DFT-HSE06 run on silver orthophosphate (space group P-43n, #218), +2.25% (001) biaxial strain, out-of-plane dimension fixed finished: average distance from each atom to its closest neighbor = 1.877 angstrom, shortest bond length from O to its first coordination sphere = 1.551 angstrom, longest O–X distance (X = first-shell neighbor) = 1.551 angstrom
DFT-HSE06 run on magnesium lead phosphide (MgPbP2) (space group I-42d, #122), +2.4% [001] uniaxial strain, lateral dimensions fixed finished: average distance from each atom to its closest neighbor = 2.580 angstrom, shortest bond length from Pb to its first coordination sphere = 2.619 angstrom, longest Pb–X distance (X = first-shell neighbor) = 2.619 angstrom
DFT-PBEsol run on CdSn3S3Te (space group R3m), on the lattice of CdZn3S3Te finished: average distance from each atom to its closest neighbor = 2.558 angstrom, mean bond length between the Sn site and its 4 nearest neighbours = 2.701 angstrom
DFT-r2SCAN run on VRe7 (space group P4/mmm), on the lattice of VW7 finished: average distance from each atom to its closest neighbor = 2.706 angstrom, mean bond length between the Re site and its 8 nearest neighbours = 2.731 angstrom
HSE06+D3 run on barium indium oxide (BaIn2O4) (space group R-3m, #166), +5.4% [1-100]/[11-20] shear strain finished: average distance from each atom to its closest neighbor = 2.109 angstrom, shortest bond length from Ba to its first coordination sphere = 2.631 angstrom, longest Ba–X distance (X = first-shell neighbor) = 2.632 angstrom
DFT-HSE06 run on K2AuCuSe2 (space group C2/m), +1.5% biaxial strain in the (010) plane, other dimensions held finished: average distance from each atom to its closest neighbor = 2.692 angstrom, shortest bond length from K to its first coordination sphere = 3.406 angstrom, longest K–X distance (X = first-shell neighbor) = 3.684 angstrom
DFT-PBEsol run on CrTlF6 (space group R-3), on the lattice of MoTlF6 finished: average distance from each atom to its closest neighbor = 1.900 angstrom, mean bond length between the Cr site and its 6 nearest neighbours = 1.773 angstrom
DFT-r2SCAN run on tungsten diphosphide (space group C2/m, #12), +1.12% [010]/[100] shear strain finished: average distance from each atom to its closest neighbor = 2.380 angstrom, shortest bond length from P to its first coordination sphere = 2.183 angstrom, longest P–X distance (X = first-shell neighbor) = 2.759 angstrom
DFT-r2SCAN run on lead silicide (Pb4Si3) (space group R3m, #160), in the Sn4Si3 lattice finished: average distance from each atom to its closest neighbor = 2.599 angstrom, mean bond length between the Pb site and its 4 nearest neighbours = 2.722 angstrom
DFT-r2SCAN run on indium(III) nitride, +3.38% [1-100]/[11-20] shear strain finished: average distance from each atom to its closest neighbor = 2.159 angstrom, shortest bond length from In to its first coordination sphere = 2.159 angstrom, longest In–X distance (X = first-shell neighbor) = 2.171 angstrom
DFT-PBEsol run on In2 O2 Te1 (space group I4/mmm, #139), in the Bi2O2Te lattice finished: average distance from each atom to its closest neighbor = 2.488 angstrom, mean bond length between the In site and its 4 nearest neighbours = 2.227 angstrom
DFT-HSE06 run on wurtzite-stannite copper cadmium germanium sulfide, +1% (010) biaxial strain, out-of-plane dimension fixed finished: average distance from each atom to its closest neighbor = 2.302 angstrom, shortest bond length from S to its first coordination sphere = 2.237 angstrom, longest S–X distance (X = first-shell neighbor) = 2.580 angstrom
DFT-HSE06 run on Na2SrMnP2O8 (space group P-3m1), on the lattice of Na2BaMnP2O8 finished: average distance from each atom to its closest neighbor = 1.769 angstrom, mean bond length between the Sr site and its 6 nearest neighbours = 2.709 angstrom
DFT-PBEsol run on Fe-Ir-Al compound FeIr6Al (space group P4/mmm, #123), up-up-down spin configuration finished: average distance from each atom to its closest neighbor = 2.663 angstrom
DFT-HSE06 run on beta-tridymite silicon dioxide, +2.4% [1-100]/[0001] shear strain finished: average distance from each atom to its closest neighbor = 1.600 angstrom, shortest bond length from Si to its first coordination sphere = 1.597 angstrom, longest Si–X distance (X = first-shell neighbor) = 1.606 angstrom
DFT-r2SCAN run on CsGeTaS5 (space group P-1), +3.6% biaxial strain in the (001) plane, other dimensions held finished: average distance from each atom to its closest neighbor = 2.427 angstrom, shortest bond length from Ta to its first coordination sphere = 2.294 angstrom, longest Ta–X distance (X = first-shell neighbor) = 2.685 angstrom